Computed values

With DFT (LDA), we obtain for Ti3ZnN2 in P6_3/mmc a formation energy of -1.58 eV per atom. Calculations on Ta2NbWRu2 in Cmmm with PET-OMAD-S (machine-learned potential) (remark: without LO-TO splitting) yield a highest zone-center phonon frequency of 229 cm⁻¹. With GW (G₀W₀@r2SCAN), we obtain for PbCdSe2 in R-3m (+1% uniaxial strain along [0001]) a calculated smallest direct gap of 1.381 eV. Calculations on BaBi2O4 in C2/m with r2SCAN+D3(BJ)-ATM yield a volume of 19.3 Å³ per atom. Calculations on Cs2SnBrCl3I2 in Fmm2 (+3% biaxial strain in the (100) plane) with DD-RSH-CAM yield a calculated band gap of 3.43 eV. With MACE-MPA-0 (machine-learned potential), we obtain for Co9NiIr2 in P-62m a volume of 11.7 Å³ per atom. With DFT-HSE06, we obtain for NiAlO3 in R-3 a net magnetic moment of 0.20 μB per atom. With DFT-HSE06, we obtain for NaRhS2 in P-3m1 (-1% uniaxial strain along [11-20]) a calculated smallest direct gap of 2.323 eV. Calculations on Ti3Cr2Si2C7 in R3m with DFT-PBEsol yield a volume of 11.4 Å³ per atom. Calculations on Fr2BaCl4 in I4/mmm with HISS yield a calculated smallest direct gap of 6.198 eV. With DFT-r2SCAN, we obtain for VMo in Cmmm a lattice constant a of 3.072 Å, a lattice constant b of 4.441 Å, a lattice constant c of 4.221 Å, a density of 8.472 g/cm³, a mean distance to the nearest neighbour of 2.610 Å and a mean distance from Mo to its 8 nearest neighbours of 2.655 Å. Calculations on Cs5CuSb2 in R-3m with DFT-PBEsol yield a calculated band gap of 0.92 eV. With DFT-r2SCAN, we obtain for ordered MgS0.6Se0.4 in I-4m2 a volume of 24.1 Å³ per atom. Calculations on Sc2TiN2 in R-3m with DFT-PBEsol yield a Poisson's ratio (Hill average) of 0.348. With MVS, we obtain for HfZrSe3Te in P3m1 a density of states within about 0.2 eV of the Fermi level of 0.089 states/eV per atom. With DFT (LDA), we obtain for V3Mo3Al2C4 in P3m1 (on the lattice of Ta3Mo3Al2C4) a density of states within about 0.4 eV of the Fermi level of 0.764 states/eV per atom. With DFT-r2SCAN, we obtain for Ga2AlNP2 in I-4m2 (+1.5% uniaxial strain along [001]) a mean transverse strain of -0.467 %. With r2SCAN+D3(BJ), we obtain for GaAl3P3As in P3m1 a volume of 20.8 Å³ per atom. Calculations on Cd3ZnTe3S in Pmm2 with PBEsol+D3 yield a volume of 28.5 Å³ per atom. Calculations on calcium indate in P2_1/m with r2SCAN+D3(BJ) yield a lowest optical phonon at the zone centre (negative if imaginary) of 90.99 cm⁻¹, a mean electronic relative permittivity of 3.794 and a long-wavelength refractive index (mean over directions) of 1.948. With DFT (LDA), we obtain for CaCu2SiS4 in I-42m an elastic constant C13 of 71.16 GPa, an elastic constant C33 of 60.20 GPa, an elastic constant C44 of 23.37 GPa, a Poisson's ratio (Hill average) of 0.398, a longitudinal speed of sound in a polycrystal of 5.016 km/s and a transverse speed of sound in a polycrystal of 2.061 km/s. With DFT (LDA), we obtain for HfRh2Cu in P4/mmm a formation energy of -0.68 eV per atom. With PET-OMAD-S (machine-learned potential), we obtain for RbNaCdTe2 in I-4m2 a volume of 33.6 Å³ per atom. Calculations on B19 WIr in Pmma (-0.8% biaxial strain in the (001) plane) with DFT-HSE06 (remark: without LO-TO splitting) yield a highest zone-center phonon frequency of 189 cm⁻¹.